| Compound | System | Functional | Remark | Result |
|---|---|---|---|---|
| a-InGaZnO$_{4}$ obtained at a quenching rate of 270 K ps⁻¹ | Ga atom (bonded to 4 O; 3.96 Å from the defect) at an O vacancy (charge 0; the missing O was bonded to 1 In, 2 Ga and 1 Zn; nearest metals In at 1.2 Å, Ga at 1.7 Å, Ga at 2.3 Å, Zn at 2.6 Å and In at 3.6 Å) | LAK on r2SCAN geometries | such values missed their lab check; a learned potential made the glass | ⁷¹Ga quadrupole coupling constant (C_Q) 12.6 MHz |
| Ga$_{2}$O$_{3}$ in the amorphous state | Ga atom (bonded to 4 O and 2 H; to 5 O without the defect; 1.65 Å from the defect) at an O vacancy holding two H (charge 0; as two H on metals; the missing O was bonded to 3 Ga; nearest metals Ga at 1.7 Å, Ga at 1.9 Å, Ga at 2.1 Å, Ga at 2.9 Å and Ga at 3.2 Å) | r²SCAN | such values missed their lab check; a learned potential made the glass | ⁷¹Ga quadrupole coupling constant (C_Q) 17.0 MHz; electric-field-gradient (EFG) asymmetry η 0.81 |